DFT results

Formula & Case & Theory & Remark & a_iso(¹¹⁹Sn) [MHz] & Axial component b of the tin-119 hyperfine tensor (A∥ = A_iso + 2b) [MHz] \\
\hline
cassiterite (tin dioxide) & manganese on the tin site (Mn_{Sn}), charge +1, spin 2, about C2v symmetry, nucleus: Sn with 6 O at 2.05 to 2.11 Å, 3.7 Å from the atom with the most spin, mean of 4 alike & DFT-HSE06 & the isotropic part lacks core polarization & -13.2 & -0.62 \\